Calculations on Ca₃Ir₄Si₄ (I4̄3m) with r2SCAN, intrinsic part, bands filled at 300 K yield an unconventional spin Hall conductivity (r²SCAN, spin polarisation along the spin flow) of 0 ħ/e S/cm and a spin Hall conductivity (r2SCAN) of 751 ħ/e S/cm.
Calculations on alpha-pentatantalum trisilicide with r2SCAN, intrinsic part, bands filled at 300 K yield an unconventional spin Hall conductivity (r²SCAN, spin polarisation along the spin flow) of 248 ħ/e S/cm and a spin Hall conductivity (r2SCAN) of -986 ħ/e S/cm.
With r2SCAN, intrinsic part, bands filled at 300 K, we obtain for Ca₃YPd₄ (P4/mmm) an unconventional spin Hall conductivity (r²SCAN, spin polarisation along the spin flow) of 9 ħ/e S/cm and a spin Hall conductivity (r2SCAN) of 134 ħ/e S/cm.
Calculations on ScTe₅ (Cmcm) with r2SCAN, intrinsic part, bands filled at 300 K (remark: two meshes differ by 40) yield an unconventional spin Hall conductivity (r²SCAN, spin polarisation along the spin flow) of 80 ħ/e S/cm.
Calculations on Ta₃GaC (Cmcm) with r2SCAN, intrinsic part, bands filled at 300 K yield an unconventional spin Hall conductivity (r²SCAN, spin polarisation along the spin flow) of 149 ħ/e S/cm and a spin Hall conductivity (r2SCAN) of -1166 ħ/e S/cm.
With r2SCAN, intrinsic part, bands filled at 300 K, we obtain for Zr₅ZnSn₃ (P6₃/mcm) an unconventional spin Hall conductivity (r²SCAN, spin polarisation along the spin flow) of 7 ħ/e S/cm and a spin Hall conductivity (r2SCAN) of -122 ħ/e S/cm.
With r2SCAN, intrinsic part, bands filled at 300 K, we obtain for HfTi5N4 (C2/m) an unconventional spin Hall conductivity (r²SCAN, spin polarisation along the spin flow) of 56 ħ/e S/cm and a spin Hall conductivity (r2SCAN) of -81 ħ/e S/cm.
Calculations on β-WB (Cmcm) with r2SCAN, intrinsic part, bands filled at 300 K yield an unconventional spin Hall conductivity (r²SCAN, spin polarisation along the spin flow) of 178 ħ/e S/cm and a spin Hall conductivity (r2SCAN) of -228 ħ/e S/cm.